Simulation summary

In4Se3 (space group Pnnm), (010) surface / r2SCAN+rVV10 / ionization potential: 5.13 eV
Mg2Ca2As2O(001) surface (space group #139) / r2SCAN+rVV10 / ionization potential: 3.32 eV
neodymium orthoantimonate (NdSbO4) (space group #15), (010) face / r²SCAN (remark: 4f levels left out) / ionization potential: 7.22 eV
Cr7AlNd8O24(201) surface (space group #2) / r2SCAN+U (remark: 4f levels left out) / ionization potential: 5.44 eV